{"formula": "HfNbTa6C4", "sg": "Cm", "xc": "DFT-LDA", "remark": "doubtful: it includes the strain energy of another functional's geometry", "energy of mixing from NbTa3C2 and HfTa3C2 in the C2/m structure [meV/atom]": -5.549}